Calculated properties

[PET-OMat-S (machine-learned potential)] TiTaIrNi5 (space group Pmm2), -1% biaxial strain in the (010) plane: volume = 12.4 Å³/atom